Computed values

CuRu2Sc3 in P4/mmm / PET-OMat-S (machine-learned potential) / G_Hill 41.73 GPa / isotropic Young's modulus in the Voigt–Reuss–Hill (VRH) scheme 111.2 GPa / stiffness matrix element C11 190.7 GPa / stiffness matrix element C12 65.97 GPa / stiffness matrix element C13 86.82 GPa / stiffness matrix element C33 140.9 GPa
Sn3Au2 (10-10) surface in R-3c, 8.4 Å thick film / r2SCAN meta-GGA / calculated E_g 0.00 eV
Sn2CuLa8 (010) surface in P-1, 19.3 Å thick film / HSE03 / E_vac − E_F 3.16 eV
RhNiZn2 in P4/mmm, neutral Zn vacancy, 32-atom cell, from the pure elements / DFT (PBEsol) / energy of formation 2.76 eV
GaAg2CaS4 in I-42m, Te_S defect, 1/16 substitution / r2SCAN meta-GGA / density of electronic states g(E) within roughly 0.4 eV on either side of the Fermi level 0.218 states/eV per atom
ordered BaSe0.25Te0.75 in Cmmm, P_Se defect, 1/4 substitution / r2SCAN meta-GGA (remark: doubtful) / ΔE_sub 3.36 eV
hexagonal GaInO3 in P6_3/mmc, Re_Ga defect, 1/6 substitution / DSH / highest spin moment of any atom 3.164 Bohr magnetons
Al4Pd2LaSi in P4/nmm, neutral V_Pd defect (8-fold site), supercell of 32 atoms / WC / density of electronic states g(E) within roughly 0.4 eV on either side of the Fermi level 0.380 states/eV per atom